Calculated properties

r²SCAN gives Al3Pd2U (P6/mmm) (remark: not the ground state) a volume per atom of 17.7 Å3/atom.